Calculated properties

Crystal & Case & Method & Remark & Ligand uptake energy (negative = exothermic) [eV] \\
\hline
anatase TiO2(101) after fluorination to 10.3 F nm⁻² & reaction TiH2* + F* + SiH4(g) → TiH3* + SiH3F(g) at a top Ti atom (originally bonded to 4 O and 2 F), surface unit cell of 1.16 nm² & r2SCAN+rVV10 & not checked against measurements; a state may be metastable & 1.54 \\
clean Sc2O3(111) surface of the bixbyite phase & reaction Sc(hfac)2* + Hhfac(g) → Sc(hfac)3* + H* (on O) at a top Sc atom (originally bonded to 5 O), surface unit cell of 1.67 nm² & rev-vdW-DF2//r2SCAN+rVV10 & not checked against measurements; a state may be metastable; crowded by its periodic images; the last uptake includes an O atom's return to its site & -1.58 \\
fluorinated monoclinic ZrO2(-111), with 18.0 F per nm² & reaction Zr(CH3CN)* + CH3CN(g) → Zr(CH3CN)2* at a top Zr atom (originally bonded to 6 F; already out on the surface, 6.4 Å from its lattice site), in a rebuilt form of the surface, 1.33 nm² cell & r2SCAN+rVV10 & not checked against measurements; a state may be metastable; includes a rearrangement of the surface; the surface has many rebuilt forms, and lower ones may exist; the surface is metastable, as it has a lower form & -1.46 \\
fluorinated α-Al2O3(0001), with 10.2 F per nm² & reaction Al(NMe2)2* + F* + HNMe2(g) → Al(NMe2)3* + HF(g) at a top Al atom (originally bonded to 3 F and 3 O), in a rebuilt form of the surface, 1.37 nm² cell & HSE06-D3(BJ)//r2SCAN+rVV10 & not checked against measurements; a state may be metastable; the surface has many rebuilt forms, and lower ones may exist & 1.55 \\
clean CaO(100) & reaction Ca(tfac)* + Htfac(g) → Ca(tfac)2* + H* (on O) (tfac = trifluoroacetylacetonate) at a top Ca atom (originally bonded to 5 O), surface unit cell of 1.37 nm² & RPBE//r2SCAN+rVV10 & not checked against measurements & -1.20 \\
(-111) HfF4 & reaction Hf(C2H5)* + F* + Zn(C2H5)2(g) → Hf(C2H5)2* + ZnF(C2H5)(g) at a top Hf atom (originally bonded to 6 F), surface unit cell of 1.78 nm² & HSE06-D3(BJ)//r2SCAN+rVV10 & not checked against measurements & 1.10 \\
F/NH-terminated β-Si3N4(0001) (6.0 F/nm², 6.0 NH/nm²) & reaction Si* + F* + iPrOH(g) → Si(OiPr)* + HF(g) at a top Si atom (originally bonded to 3 N and 1 F), surface unit cell of 1.50 nm² & rev-vdW-DF2//r2SCAN+rVV10 & not checked against measurements & 0.21 \\
fluorine-passivated β-Ga2O3(010) with 11.6 fluorine atoms per nm² & reaction Ga* + F* + NH3(g) → Ga(NH2)* + HF(g) at a top Ga atom (originally bonded to 3 F and 2 O), surface unit cell of 1.37 nm² & RPBE//r2SCAN+rVV10 & not checked against measurements; the surface is metastable, as it has a lower form & -0.39 \\
AgCl(100) & reaction Ag* + THF(g) → Ag(THF)* at a top Ag atom (originally bonded to 4 Cl), 1.81 nm² cell & r2SCAN+rVV10 & not checked against measurements; the whole slab distorted, so it may not be the real surface & -0.71 \\
amorphous HfOF2 & reaction Hf(NMe2)* + F* + Ga(NMe2)3(g) → Hf(NMe2)2* + GaF(NMe2)2(g) at a top Hf atom (originally bonded to 6 F), 1.39 nm² cell & HSE06-D3(BJ)//r2SCAN+rVV10 & not checked against measurements; one site of one small amorphous model & -0.09 \\
β-ZrF4(100) with one added ZrF4 unit & reaction Zr(OH)* + F* + H2O(g) → Zr(OH)2* + HF(g) at the added Zr atom (originally bonded to 6 F), 1.54 nm² cell & ωB97M-V//r2SCAN+rVV10 & not checked against measurements & 0.17 \\
sixfold-coordinated site on ScF3(100) & reaction ScI2* + F* + SiI4(g) → ScI3* + SiFI3(g) at a top Sc atom (originally bonded to 6 F), surface unit cell of 1.62 nm² & rev-vdW-DF2//r2SCAN+rVV10 & not checked against measurements; a state may be metastable & 0.57 \\
exposed (100) plane of delta-phase ZnCl2 & reaction Zn(Me2amd)* + Cl* + H(Me2amd)(g) → Zn(Me2amd)2* + HCl(g) (Me2amd = N,N'-dimethylacetamidinate) at a top Zn atom (originally bonded to 4 Cl), surface unit cell of 1.82 nm² & r2SCAN+rVV10 & not checked against measurements; a state may be metastable & 0.83 \\
5-fold site on the FeF3(01-12) surface & reaction FeCl* + F* + HCl(g) → FeCl2* + HF(g) at a top Fe atom (originally bonded to 5 F), surface unit cell of 1.33 nm² & r2SCAN+rVV10 & not checked against measurements; a state may be metastable & 0.13 \\
(111) CaF2 & reaction Ca* + F* + Si(CH3)3(OCH3)(g) → Ca(OCH3)* + SiF(CH3)3(g) at a top Ca atom (originally bonded to 7 F), surface unit cell of 1.52 nm² & ωB97M-V//r2SCAN+rVV10 & not checked against measurements & 0.28 \\
α-PdCl2(110) & reaction Pd* + CH3CN(g) → Pd(CH3CN)* at a top Pd atom (originally bonded to 4 Cl), 1.55 nm² cell & r2SCAN+rVV10 & not checked against measurements; a state may be metastable & -0.07 \\
clean GeO2(110) (rutile) & reaction Ge(HCOO)3* + HCOOH(g) → Ge(HCOO)4* + H* (on O) at a top Ge atom (originally bonded to 5 O), surface unit cell of 1.43 nm² & rev-vdW-DF2//r2SCAN+rVV10 & not checked against measurements; a state may be metastable; sensitive to the slab's thickness & -0.35 \\
(001) CuCl2 & reaction Cu* + PEt3(g) → Cu(PEt3)* at a top Cu atom (originally bonded to 4 Cl), surface unit cell of 1.67 nm² & rev-vdW-DF2//r2SCAN+rVV10 & not checked against measurements; a lower magnetic state may exist; a state may be metastable; its electronic state is in doubt & -1.51 \\
(-111) HfF4 & reaction Hf* + F* + Zn(C2H5)2(g) → Hf(C2H5)* + ZnF(C2H5)(g) at a top Hf atom (originally bonded to 6 F), surface unit cell of 1.78 nm² & rev-vdW-DF2//r2SCAN+rVV10 & not checked against measurements & 1.08 \\
5-fold site on the GaF3(01-12) surface & reaction Ga* + F* + Htfac(g) → Ga(tfac)* + HF(g) (tfac = trifluoroacetylacetonate) at a top Ga atom (originally bonded to 5 F), surface unit cell of 2.01 nm² & HSE06-D3(BJ)//r2SCAN+rVV10 & not checked against measurements & -0.96 \\
CoCl2(10-14) with one added CoCl2 unit & reaction Co(THF)* + THF(g) → Co(THF)2* at the added Co atom (originally bonded to 4 Cl), 1.49 nm² cell & HSE06-D3(BJ)//r2SCAN+rVV10 & not checked against measurements & -0.85 \\
clean CuO(111) & reaction CuCl2* + NH3(g) → CuCl2(NH3)* at a top Cu atom (originally bonded to 3 O), surface unit cell of 1.39 nm² & HSE06-D3(BJ)//r2SCAN+rVV10 & not checked against measurements; a state may be metastable; r2SCAN+rVV10 distorts this crystal's cell & 0.10 \\
(01-12) surface of α-AlF3 at its hexacoordinate site & reaction Al* + N2H4(g) → Al(N2H4)* at a top Al atom (originally bonded to 6 F), surface unit cell of 1.92 nm² & r2SCAN+rVV10 & not checked against measurements; a state may be metastable & -2.70 \\
(10-14) MgCl2 & reaction Mg* + Cl* + Htfac(g) → Mg(tfac)* + HCl(g) (tfac = trifluoroacetylacetonate) at a top Mg atom (originally bonded to 5 Cl), surface unit cell of 1.56 nm² & r2SCAN+rVV10 & not checked against measurements & -0.11 \\